compound	symmetry	system	experiment	method	remark	result
Pd3Bi2CuSn2	Pmm2	-	-	MACE-MPA-0 (machine-learned potential)	without LO-TO splitting	highest zone-center phonon 181 cm-1
YGe2TaO6	P4/mmm	-	-	DFT (PBEsol)	-	volume 14 Å³/atom
Fe2RhCoAl4	P4/mmm	-	-	RPBE	-	computed band gap 0.0 eV
Zn2NCl	P3m1	biaxially strained by -1% in the (0001) plane	-	PBE+D3(BJ)	without LO-TO splitting	highest zone-center phonon 588 cm-1
Pd3Fe	I4/mmm	-	Pd3Fe (Pm-3m): band gap = 0 eV (a metal, no gap)	DFT (PBE)	-	computed band gap 0.0 eV
BaCa2PAs	P4mm	-	-	DFT (PBEsol)	-	elastic constant C33 40.96 GPa; elastic constant C44 3.44 GPa; Poisson's ratio (Hill average) 0.362; longitudinal speed of sound in a polycrystal 3.695 km/s; transverse speed of sound in a polycrystal 1.716 km/s; elastic Debye temperature 175.4 K
NbMo	R-3m	-	-	PW91	-	density of states within about 0.2 eV of the Fermi level 0.886 states/eV per atom
β-quartz SiO2	-	-	SiO2 (amorphous, fused silica): band gap = 8.9 eV	r²SCAN+D3(BJ)	-	computed band gap 6.1 eV
CeO	Fm-3m	-1.5% biaxial strain in the (111) plane	-	DFT (PBEsol)	without LO-TO splitting	highest zone-center phonon 388 cm-1
A15 V3Si	Pm-3n	-	-	BLYP	without LO-TO splitting	highest zone-center phonon 311 cm-1
InNbO4	Cmmm	fixed BiNbO4 cell	-	DFT (PBEsol)	-	hole mass (harmonic mean over directions) 2.319 m_e
YScIn2N4	Pm	-	-	DFT (r2SCAN)	-	volume 13 Å³/atom
Ni2GaBi	Pmn21	-0.8% biaxial strain in the (001) plane	-	revPBE	-	density of states within about 0.2 eV of the Fermi level 0.600 states/eV per atom
lacunar spinel Mo4GaSe8	-	-	-	DFT (r2SCAN)	-	largest spin moment on one atom 0.182 μB
SnSi5C3Ge3	P3m1	+0.5% strain applied along the [0001] axis	-	DFT (PBE)	-	lattice constant a 3.581 Å; lattice constant c 18.12 Å; density 4.232 g/cm³; mean distance to the nearest neighbour 2.085 Å; shortest distance from C to its first shell of neighbours 1.895 Å; longest distance from C to its first shell of neighbours 2.139 Å
LiGaO2	P41212	-	-	DFT (PBEsol)	-	electron effective mass 0.40 m_e
L12 Mg3Sn	-	-	-	DFT (PBE)	doubtful	mean Fermi velocity 9.648 10⁵ m/s
SnGe3S4	Cm	-	-	DFT (PBEsol)	-	density 4.715 g/cm³; mean distance to the nearest neighbour 2.440 Å; lattice constant a 11.41 Å; lattice constant b 7.609 Å; lattice constant c 4.002 Å; β of the conventional cell 109.6 °
Co2PtNiSi4	Pm	at a pressure of 4.5 GPa	-	DFT (PBEsol)	-	volume 12 Å³/atom
CoNiO3	R-3	biaxially strained by -4.5% in the (0001) plane	-	DFT (PBEsol)	-	density of states within about 0.2 eV of the Fermi level 0.443 states/eV per atom; spin polarisation near the Fermi level 75.70 %; largest spin moment on one atom 0.715 μB; mean in-plane stress, positive in tension -19.92 GPa
HfFe2	Fd-3m	-	-	revPBE	-	formation energy -0.3 eV/atom
Sn2PtTe6	P-3m1	-	-	PBE+D3(BJ)	-	density 7.929 g/cm³; mean distance to the nearest neighbour 2.899 Å; lattice constant a 4.132 Å; lattice constant c 16.97 Å; mean distance from the Te site to its 3 nearest neighbours 2.902 Å
TaReSe4	-	two-dimensional crystal	-	DFT (PBEsol)	-	ionization potential 5.3 eV
Nb6AlSb	Pm-3	+0.5% uniaxial strain along [111]	-	PET-MAD-S 1.6 (machine-learned potential)	-	energy relative to the unstrained cell 0.179 meV/atom; uniaxial stress, positive in tension 0.701 GPa
Au7Pd3Sn2Bi3	P3m1	-	-	PET-OMAD-S (machine-learned potential)	-	formation energy -0.1 eV/atom
LiInTe2	P3m1	biaxially strained by +1.5% in the (0001) plane	unstrained LiInTe2 (tetragonal, I-42d): band gap = 1.5 eV (direct)	B3LYP	-	computed smallest direct gap 0.921 eV
CdCuS2	P3m1	-	-	PET-OMat-S (machine-learned potential)	-	elastic constant C44 10.77 GPa; Poisson's ratio (Hill average) 0.393; longitudinal speed of sound in a polycrystal 4.185 km/s; transverse speed of sound in a polycrystal 1.760 km/s; elastic Debye temperature 213.0 K
Mn2Ni5	Immm	-	-	DFT (PBE)	-	density of states within about 0.2 eV of the Fermi level 1.031 states/eV per atom; spin polarisation near the Fermi level -45.89 %; largest spin moment on one atom 3.299 μB
FeCr2CSn	P4/mmm	-	-	revPBE	-	density of states within about 0.2 eV of the Fermi level 0.819 states/eV per atom; spin polarisation near the Fermi level -41.12 %; largest spin moment on one atom 1.624 μB
Ba2Sn2Se3S	I4/mmm	at 1 GPa	-	DFT (PBE)	-	volume 32 Å³/atom
Fe	Fm-3m	-	-	DFT (PBE)	-	density of states within about 0.2 eV of the Fermi level 1.657 states/eV per atom; mean Fermi velocity 3.692 10⁵ m/s
GeSb2Se2Te2	-	two-dimensional crystal, in-plane strain: -1.5%, biaxial	-	TPSS	-	hole mass (harmonic mean over directions) 0.344 m_e